| Compound | Space group | System | Method | Remark | E_surf [J m-2] | experiment |
|---|---|---|---|---|---|---|
| fcc nickel(111) slab | - | 8.1 Å film | WC | - | 2.25 | Ni (Fm-3m): mean surface energy 2.28 J/m² (solid-vapor surface) |
| intermetallic TaNiAl2(100) slab | I-4m2, #119 | 3.8 Å film | vdW-DF2 | doubtful: it includes the strain energy of another functional's geometry | 1.48 | - |
| anatase-type zirconia(110) slab | - | 8.5 Å film | PBE | doubtful: it includes the strain energy of another functional's geometry | 1.41 | ZrO2 (monoclinic, P21/c): mean surface energy 1.9 J/m² (surface enthalpy, derived from calorimetric data) |
| intermetallic MnCo3(110) slab | P4/mmm, #123 | 5.9 Å film | MEAM (force field) | - | 1.89 | - |
| zinc-blende niobium nitride(110) slab | - | 10.1 Å film | PBE | - | 0.88 | - |
| calcium bromide chloride (CaBrCl) | P2/m, #10 | (110) slab, 7.1 Å film | PBEsol | - | 0.27 | - |
| Ni2GaAs | Pmn21 | (010) surface, 10.9 Å film | PBE | - | 1.64 | - |
| MgSiN2 | P3m1 | (11-20) surface, 7.8 Å film | r2SCAN | doubtful: it includes the strain energy of another functional's geometry | 1.08 | - |